{"formula": "FeIr3", "sg": "I4/mmm, no. 139", "xc": "OFR2", "remark": "doubtful: it includes the strain energy of another functional's geometry", "enthalpy of formation [eV/atom]": -0.05}
{"formula": "Mg6TeS5", "sg": "Cm, no. 8", "xc": "rVV10", "remark": "doubtful", "hole effective mass m_h* harmonically averaged over directions [m_e]": 0.696}
{"formula": "Ta2TiV2N5", "sg": "P3m1, no. 156", "xc": "PBEsol", "C33 [GPa]": 864.1, "C44 [GPa]": 215.6, "VRH Poisson's ratio": 0.216, "aggregate compressional wave velocity V_P [km s⁻¹]": 8.001, "aggregate shear-wave velocity V_S [km s⁻¹]": 4.816, "θ_D from the mean sound velocity [K]": 747.4}
{"formula": "Al5BN6", "sg": "P31m", "case": "+3% uniaxial strain along [0001]", "xc": "AK13", "calculated smallest valence-to-conduction band gap at the same k-point [eV]": 5.582}
{"formula": "KGaSSe", "sg": "R3m, no. 160", "xc": "HSE06+D3(BJ)", "enthalpy of formation [eV/atom]": -1.03}
{"formula": "Fe2Cu3", "sg": "I4/mmm", "xc": "MACE-MPA-0 (machine-learned potential)", "enthalpy of formation [eV/atom]": 0.12}
{"formula": "Lu3ScTe3O4", "sg": "Amm2", "xc": "PBEsol", "calculated band-gap energy [eV]": 0.00}
{"formula": "RbAlSi", "sg": "P63/mmc, no. 194", "xc": "M05-2X", "calculated band-gap energy [eV]": 2.40}
{"formula": "YAg4Al", "sg": "F-43m", "xc": "HSE06", "remark": "doubtful: it includes the strain energy of another functional's geometry", "enthalpy of formation [eV/atom]": -0.18}
{"formula": "HP1-silicon disulfide", "case": "at 4 GPa", "xc": "HSE06+BSE", "index of refraction at 589 nm (excitons included)": 2.459}
{"formula": "Na3TeF", "sg": "Pm-3m, no. 221", "xc": "PBEsol", "remark": "without LO-TO splitting", "maximum zone-center phonon frequency (no LO-TO splitting) [cm⁻¹]": 243}
{"formula": "Cs4BiSb3N4", "sg": "Cm, no. 8", "xc": "r2SCAN", "Bi–neighbour distance averaged over the 3 closest atoms [Å]": 3.088, "Sb–neighbour distance averaged over the 3 closest atoms [Å]": 3.031}
{"formula": "MgTiIrPt", "sg": "I-4m2", "xc": "PBEsol", "remark": "without LO-TO splitting", "maximum zone-center phonon frequency (no LO-TO splitting) [cm⁻¹]": 351}
{"formula": "Ge2As2Te5", "sg": "P-3m1", "case": "-1.5% uniaxial strain along [11-20]", "xc": "LDA", "softest optical mode frequency at q = 0 (negative if unstable) [cm⁻¹]": -49.69}
{"formula": "AgAl7", "sg": "P4/mmm, no. 123", "xc": "EAM (force field)", "remark": "without LO-TO splitting", "maximum zone-center phonon frequency (no LO-TO splitting) [cm⁻¹]": 282}
{"formula": "BaPb2F6", "sg": "Immm, no. 71", "case": "at 7.5 GPa", "xc": "AM05", "calculated band-gap energy [eV]": 4.44}
{"formula": "ordered Cd0.4Zn0.6S0.4Se0.6", "sg": "Imm2, no. 44", "case": "-1.5% uniaxial strain along [010]", "xc": "MACE-MPA-0 (machine-learned potential)", "E_strain [meV per atom]": 1.029, "uniaxial stress (tension positive) [GPa]": -0.902}
{"formula": "B2 ScRu", "xc": "PBEsol", "bulk modulus B_0 [GPa]": 157}
{"formula": "ScSnTe", "sg": "P4/nmm, no. 129", "case": "at 1 GPa", "xc": "HSE06", "remark": "without LO-TO splitting", "maximum zone-center phonon frequency (no LO-TO splitting) [cm⁻¹]": 205}
{"formula": "WGe2 (tungsten digermanide)", "sg": "I4/mmm, no. 139", "case": "+1.5% uniaxial strain along [100]", "xc": "optB88-vdW", "density of states within about 0.2 eV of the Fermi energy [states/eV per atom]": 0.312, "average v_F [10⁵ m/s]": 4.398, "E_strain [meV per atom]": 2.722, "uniaxial stress (tension positive) [GPa]": 3.711}
{"formula": "HgGaCl", "sg": "P3m1, no. 156", "xc": "vdW-DF-cx", "electron band mass [m_e]": 0.30}
{"formula": "LaCoAl", "sg": "C2/m", "xc": "r2SCAN", "mass density [g/cm³]": 6.172, "avg. NN distance r_NN [Å]": 2.483, "lattice parameter a [Å]": 11.43, "cell length b [Å]": 4.490, "unit-cell parameter c [Å]": 4.923, "lattice parameter β (conventional cell) [degrees]": 106.7}
{"formula": "Li2NbAsO6", "sg": "R-3, no. 148", "xc": "r2SCAN", "electron band mass [m_e]": 0.78}
{"formula": "ordered SrAuGe0.5Si0.5", "sg": "P4mm, no. 99", "xc": "optB86b-vdW", "cell volume per atom [Å³ per atom]": 24.5}
{"formula": "TaNbPt2S6Se2", "sg": "Cm", "xc": "GFN1-xTB (tight binding)", "cell volume per atom [Å³ per atom]": 17.0}
{"formula": "ordered In0.5GaAl0.5O3", "sg": "R-3, no. 148", "case": "+1.5% biaxial strain in the (0001) plane, other dimensions held", "xc": "r²SCAN+D3(BJ)-ATM", "static dielectric constant κ": 13.9}
{"formula": "MgY2SiO6", "sg": "I4/m", "case": "on the lattice of MgLa2SiO6", "xc": "HSE06+BSE", "index of refraction at 589 nm (excitons included)": 2.094}
{"formula": "RbVI6", "sg": "C2/m", "xc": "TM", "magnetic moment per atom [μB/atom]": 0.09}
{"formula": "Cs2AgTaSe4", "sg": "Fddd, no. 70", "xc": "PBEsol", "remark": "without LO-TO splitting", "maximum zone-center phonon frequency (no LO-TO splitting) [cm⁻¹]": 279}
{"formula": "ScGe (scandium monogermanide)", "sg": "Cmcm, no. 63", "case": "+1.6% biaxial strain in the (001) plane, other dimensions held", "xc": "PBEsol", "remark": "without LO-TO splitting", "maximum zone-center phonon frequency (no LO-TO splitting) [cm⁻¹]": 257}
{"formula": "Mg2SeTe", "sg": "P3m1", "case": "+2.25% shear strain between [0001] and [1-100]", "xc": "PBEsol", "remark": "without LO-TO splitting", "maximum zone-center phonon frequency (no LO-TO splitting) [cm⁻¹]": 292}
{"formula": "K2HgTe", "sg": "Fm-3m, no. 225", "xc": "PBEsol", "static dielectric constant κ": 14.8}